Calculations on the gas-phase reaction RhCp(C2Me2)(CO) → RhCp(C2Me2) + CO (C2Me2: 2-butyne) with PBE0-D3(BJ) yield a Rh-C distance to the leaving ligand in the reactant of 1.816 Å, a total Wiberg-Mayer bond order to the leaving ligand of 1.13, a relaxed force constant of the bond that breaks of 351 N/m, a Bader charge on the leaving ligand in the reactant of -0.17 e and an electronic dissociation energy to unrelaxed fragments of 256 kJ/mol.

Calculations on the gas-phase reaction RhCp(CO)(OH2) → RhCp(OH2) + CO with PBE0-D3(BJ) yield a Rh-C distance to the leaving ligand in the reactant of 1.812 Å, a total Wiberg-Mayer bond order to the leaving ligand of 1.23, a relaxed force constant of the bond that breaks of 364 N/m, a Bader charge on the leaving ligand in the reactant of -0.27 e and an electronic dissociation energy to unrelaxed fragments of 253 kJ/mol.